## MoO<sub>2</sub>F<sub>2</sub>(ads) on Mo(111)
rev-vdW-DF2 results
remark: this method missed its lab check on binding energies
G<sub>ads</sub> (harmonic), 10 Pa, 200 °C: -4.05 eV
G<sub>ads</sub> (harmonic), 10 Pa, 300 °C: -3.76 eV
G<sub>ads</sub> (harmonic), 10 Pa, 400 °C: -3.47 eV

## CH<sub>3</sub>CH(CH<sub>3</sub>)CH<sub>3</sub>(ads) on Ru(10-15)
rev-vdW-DF2 results
remark: this method missed its lab check on binding energies
G<sub>ads</sub> (harmonic), 10 Pa, 200 °C: 0.41 eV
G<sub>ads</sub> (harmonic), 10 Pa, 300 °C: 0.65 eV
G<sub>ads</sub> (harmonic), 10 Pa, 400 °C: 0.88 eV

## C<sub>2</sub>H<sub>2</sub>/t-MoSi<sub>2</sub>(112) (Si-terminated)
r²SCAN+rVV10//rev-vdW-DF2 results
remark: the same calculation in rev-vdW-DF2 missed its lab check on binding energies
G<sub>ads</sub> (harmonic), 10 Pa, 200 °C: -1.28 eV
G<sub>ads</sub> (harmonic), 10 Pa, 300 °C: -1.02 eV
G<sub>ads</sub> (harmonic), 10 Pa, 400 °C: -0.76 eV

## NH<sub>3</sub> adsorbed on the Al/Ni-terminated NiAl(110) surface
rev-vdW-DF2 results
remark: this method missed its lab check on binding energies
G<sub>ads</sub> (harmonic), 10 Pa, 200 °C: 0.23 eV
G<sub>ads</sub> (harmonic), 10 Pa, 300 °C: 0.44 eV
G<sub>ads</sub> (harmonic), 10 Pa, 400 °C: 0.65 eV

## SiO adsorbed on Co/Si-terminated CoSi(100)
optB88-vdW//rev-vdW-DF2 results
remark: the same calculation in rev-vdW-DF2 missed its lab check on binding energies
G<sub>ads</sub> (harmonic), 10 Pa, 200 °C: -1.17 eV
G<sub>ads</sub> (harmonic), 10 Pa, 300 °C: -0.92 eV
G<sub>ads</sub> (harmonic), 10 Pa, 400 °C: -0.68 eV

## AlCp adsorbed on Al-terminated γ-TiAl(110)
RPBE//rev-vdW-DF2 results
remark: the same calculation in rev-vdW-DF2 missed its lab check on binding energies
G<sub>ads</sub> (harmonic), 10 Pa, 200 °C: -0.17 eV
G<sub>ads</sub> (harmonic), 10 Pa, 300 °C: 0.07 eV
G<sub>ads</sub> (harmonic), 10 Pa, 400 °C: 0.31 eV

## PH<sub>3</sub>(ads) on Ir(111)
r²SCAN+rVV10//rev-vdW-DF2 results
remark: the same calculation in rev-vdW-DF2 missed its lab check on binding energies; some starts fell apart, so it may be short-lived
G<sub>ads</sub> (harmonic), 10 Pa, 200 °C: -1.02 eV
G<sub>ads</sub> (harmonic), 10 Pa, 300 °C: -0.80 eV
G<sub>ads</sub> (harmonic), 10 Pa, 400 °C: -0.57 eV

## SiI<sub>2</sub> adsorbate on the Si termination of TiSi(210) (axis convention b < c < a)
rev-vdW-DF2 results
remark: this method missed its lab check on binding energies; a bond is so stretched that an adsorbate may be little more than its pieces
G<sub>ads</sub> (harmonic), 10 Pa, 200 °C: -1.67 eV
G<sub>ads</sub> (harmonic), 10 Pa, 300 °C: -1.40 eV
G<sub>ads</sub> (harmonic), 10 Pa, 400 °C: -1.14 eV

## C<sub>2</sub>H<sub>6</sub>(ads) on Rh(211)
rev-vdW-DF2 results
remark: this method missed its lab check on binding energies
G<sub>ads</sub> (harmonic), 10 Pa, 200 °C: 0.60 eV
G<sub>ads</sub> (harmonic), 10 Pa, 300 °C: 0.80 eV
G<sub>ads</sub> (harmonic), 10 Pa, 400 °C: 1.00 eV

## TaBr<sub>5</sub>/TaSi<sub>2</sub>(10-12) (Si-terminated)
optB88-vdW//rev-vdW-DF2 results
remark: the same calculation in rev-vdW-DF2 missed its lab check on binding energies; some starts fell apart, so it may be short-lived
G<sub>ads</sub> (harmonic), 10 Pa, 200 °C: -0.54 eV
G<sub>ads</sub> (harmonic), 10 Pa, 300 °C: -0.25 eV
G<sub>ads</sub> (harmonic), 10 Pa, 400 °C: 0.03 eV

## cyclopentadiene on the W(110) surface
rev-vdW-DF2 results
remark: this method missed its lab check on binding energies
G<sub>ads</sub> (harmonic), 10 Pa, 200 °C: -1.27 eV
G<sub>ads</sub> (harmonic), 10 Pa, 300 °C: -0.99 eV
G<sub>ads</sub> (harmonic), 10 Pa, 400 °C: -0.71 eV

## surface-bound HCHO on (001)-oriented, Mo/N-terminated beta-phase Mo<sub>2</sub>N
optB88-vdW//rev-vdW-DF2 results
remark: the same calculation in rev-vdW-DF2 missed its lab check on binding energies
G<sub>ads</sub> (harmonic), 10 Pa, 200 °C: -0.99 eV
G<sub>ads</sub> (harmonic), 10 Pa, 300 °C: -0.72 eV
G<sub>ads</sub> (harmonic), 10 Pa, 400 °C: -0.46 eV

## HCHO adsorbed on Si-terminated ZrSi2(021) (axes c < a < b)
rev-vdW-DF2 results
remark: this method missed its lab check on binding energies
G<sub>ads</sub> (harmonic), 10 Pa, 200 °C: -0.60 eV
G<sub>ads</sub> (harmonic), 10 Pa, 300 °C: -0.34 eV
G<sub>ads</sub> (harmonic), 10 Pa, 400 °C: -0.09 eV

## surface-bound cyclohexa-1,3-diene on the (111) facet of Ni, chd: 1,3-cyclohexadiene
rev-vdW-DF2 results
remark: this method missed its lab check on binding energies
G<sub>ads</sub> (harmonic), 10 Pa, 200 °C: -0.50 eV
G<sub>ads</sub> (harmonic), 10 Pa, 300 °C: -0.22 eV
G<sub>ads</sub> (harmonic), 10 Pa, 400 °C: 0.05 eV

## adsorbed PtCl₂ on the Si-terminated (011) facet of PtSi (axes chosen so that b < a < c)
rev-vdW-DF2 results
remark: this method missed its lab check on binding energies
G<sub>ads</sub> (harmonic), 10 Pa, 200 °C: -3.15 eV
G<sub>ads</sub> (harmonic), 10 Pa, 300 °C: -2.91 eV
G<sub>ads</sub> (harmonic), 10 Pa, 400 °C: -2.66 eV

## SiCl<sub>3</sub>I* on TiSi<sub>2</sub>(131) (C54 phase, Si/Ti termination, cell with a < b < c)
r²SCAN+rVV10//rev-vdW-DF2 results
remark: the same calculation in rev-vdW-DF2 missed its lab check on binding energies; an adsorbate has partly split; some starts fell apart, so it may be short-lived
G<sub>ads</sub> (harmonic), 10 Pa, 200 °C: -0.87 eV
G<sub>ads</sub> (harmonic), 10 Pa, 300 °C: -0.63 eV
G<sub>ads</sub> (harmonic), 10 Pa, 400 °C: -0.38 eV

## CH<sub>3</sub>CN adsorbed on the Ni/Si-terminated NiSi(111) surface
RPBE//rev-vdW-DF2 results
remark: the same calculation in rev-vdW-DF2 missed its lab check on binding energies
G<sub>ads</sub> (harmonic), 10 Pa, 200 °C: 0.48 eV
G<sub>ads</sub> (harmonic), 10 Pa, 300 °C: 0.75 eV
G<sub>ads</sub> (harmonic), 10 Pa, 400 °C: 1.03 eV

## MoOI<sub>3</sub>/Mo<sub>3</sub>Si(110) (Si-terminated)
rev-vdW-DF2 results
remark: this method missed its lab check on binding energies
G<sub>ads</sub> (harmonic), 10 Pa, 200 °C: -2.64 eV
G<sub>ads</sub> (harmonic), 10 Pa, 300 °C: -2.33 eV
G<sub>ads</sub> (harmonic), 10 Pa, 400 °C: -2.01 eV

## Al(CH<sub>3</sub>CH(CH<sub>2</sub>)CH<sub>3</sub>)Cl<sub>2</sub> on the Al/Rh-terminated RhAl(110) surface
RPBE//rev-vdW-DF2 results
remark: the same calculation in rev-vdW-DF2 missed its lab check on binding energies
G<sub>ads</sub> (harmonic), 10 Pa, 200 °C: 0.74 eV
G<sub>ads</sub> (harmonic), 10 Pa, 300 °C: 1.03 eV
G<sub>ads</sub> (harmonic), 10 Pa, 400 °C: 1.31 eV

## Al(CH3CH(CH2)CH3)3 adsorbed on Al-terminated RuAl(100)
optB88-vdW//rev-vdW-DF2 results
remark: the same calculation in rev-vdW-DF2 missed its lab check on binding energies
G<sub>ads</sub> (harmonic), 10 Pa, 200 °C: -0.13 eV
G<sub>ads</sub> (harmonic), 10 Pa, 300 °C: 0.19 eV
G<sub>ads</sub> (harmonic), 10 Pa, 400 °C: 0.50 eV

## N<sub>2</sub>/t-WSi<sub>2</sub>(112) (Si-terminated)
r²SCAN+rVV10//rev-vdW-DF2 results
remark: the same calculation in rev-vdW-DF2 missed its lab check on binding energies
G<sub>ads</sub> (harmonic), 10 Pa, 200 °C: 0.74 eV
G<sub>ads</sub> (harmonic), 10 Pa, 300 °C: 0.91 eV
G<sub>ads</sub> (harmonic), 10 Pa, 400 °C: 1.08 eV

## CH3CN adsorbed on Cu(111)
optB88-vdW//rev-vdW-DF2 results
remark: the same calculation in rev-vdW-DF2 missed its lab check on binding energies
G<sub>ads</sub> (harmonic), 10 Pa, 200 °C: 0.58 eV
G<sub>ads</sub> (harmonic), 10 Pa, 300 °C: 0.80 eV
G<sub>ads</sub> (harmonic), 10 Pa, 400 °C: 1.00 eV

## NH<sub>3</sub> adsorbed on the Co/Si-terminated CoSi<sub>2</sub>(110) surface
r²SCAN+rVV10//rev-vdW-DF2 results
remark: the same calculation in rev-vdW-DF2 missed its lab check on binding energies
G<sub>ads</sub> (harmonic), 10 Pa, 200 °C: 0.01 eV
G<sub>ads</sub> (harmonic), 10 Pa, 300 °C: 0.23 eV
G<sub>ads</sub> (harmonic), 10 Pa, 400 °C: 0.44 eV

## TiI4 adsorbed on N/Ti-terminated TiN(100)
RPBE//rev-vdW-DF2 results
remark: the same calculation in rev-vdW-DF2 missed its lab check on binding energies; an adsorbed state has a lower form, perhaps behind a barrier
G<sub>ads</sub> (harmonic), 10 Pa, 200 °C: 0.63 eV
G<sub>ads</sub> (harmonic), 10 Pa, 300 °C: 0.90 eV
G<sub>ads</sub> (harmonic), 10 Pa, 400 °C: 1.16 eV

## AlHCl<sub>2</sub> adsorbed on the Al/Sc-terminated Al<sub>3</sub>Sc(111) surface
RPBE//rev-vdW-DF2 results
remark: the same calculation in rev-vdW-DF2 missed its lab check on binding energies
G<sub>ads</sub> (harmonic), 10 Pa, 200 °C: 0.23 eV
G<sub>ads</sub> (harmonic), 10 Pa, 300 °C: 0.48 eV
G<sub>ads</sub> (harmonic), 10 Pa, 400 °C: 0.72 eV

## SiH<sub>2</sub>Br<sub>2</sub> adsorbate on the Si termination of HfSi(210) (axis convention b < c < a)
optB88-vdW//rev-vdW-DF2 results
remark: the same calculation in rev-vdW-DF2 missed its lab check on binding energies; some starts fell apart, so it may be short-lived
G<sub>ads</sub> (harmonic), 10 Pa, 200 °C: -0.73 eV
G<sub>ads</sub> (harmonic), 10 Pa, 300 °C: -0.47 eV
G<sub>ads</sub> (harmonic), 10 Pa, 400 °C: -0.22 eV

## SiHCl<sub>3</sub> adsorbed on Ni-terminated δ-Ni<sub>2</sub>Si(100) (axes b < a < c)
RPBE//rev-vdW-DF2 results
remark: the same calculation in rev-vdW-DF2 missed its lab check on binding energies; some starts fell apart, so it may be short-lived
G<sub>ads</sub> (harmonic), 10 Pa, 200 °C: 0.62 eV
G<sub>ads</sub> (harmonic), 10 Pa, 300 °C: 0.87 eV
G<sub>ads</sub> (harmonic), 10 Pa, 400 °C: 1.12 eV

## AlH2(acac) adsorbed on Al/Ir-terminated IrAl(110), acac: acetylacetonate
optB88-vdW//rev-vdW-DF2 results
remark: the same calculation in rev-vdW-DF2 missed its lab check on binding energies; a bond is so stretched that an adsorbate may be little more than its pieces
G<sub>ads</sub> (harmonic), 10 Pa, 200 °C: -2.14 eV
G<sub>ads</sub> (harmonic), 10 Pa, 300 °C: -1.87 eV
G<sub>ads</sub> (harmonic), 10 Pa, 400 °C: -1.59 eV

## SiO/θ-CuAl<sub>2</sub>(001) (Al-terminated)
rev-vdW-DF2 results
remark: this method missed its lab check on binding energies
G<sub>ads</sub> (harmonic), 10 Pa, 200 °C: -1.40 eV
G<sub>ads</sub> (harmonic), 10 Pa, 300 °C: -1.14 eV
G<sub>ads</sub> (harmonic), 10 Pa, 400 °C: -0.89 eV

## atomic Cl adsorbed on N-terminated ε-TaN(10-11)
RPBE//rev-vdW-DF2 results
remark: the same calculation in rev-vdW-DF2 missed its lab check on binding energies
G<sub>ads</sub> (harmonic), 10 Pa, 200 °C: -3.27 eV
G<sub>ads</sub> (harmonic), 10 Pa, 300 °C: -3.06 eV
G<sub>ads</sub> (harmonic), 10 Pa, 400 °C: -2.86 eV